Calculated properties

Formula & Space group & System & experiment & Theory & Remark & Result \\
\hline
laurite (RuS$_2$) & - & on the r2SCAN structure & band gap = 1.4 eV (laurite, approximate value) & G0W0 and the Wannier-Mott model, for the lowest exciton, which may be dark or indirect & estimated for the indirect exciton, with the direct one at 1.42 eV, and with the binding by the Wannier–Mott model & computed optical band gap energy 1.18 eV \\
skutterudite IrP$_3$ & No. 204 & vacant P site ($\mathrm{Va_{P}}$) & - & DD-RSH-CAM & - & (0/-) level relative to the valence band maximum 0.00 eV; (0/-) level's depth below the conduction band minimum 0.51 eV; (-/2-) level relative to the valence band maximum 0.18 eV; (-/2-) level's depth below the conduction band minimum 0.33 eV \\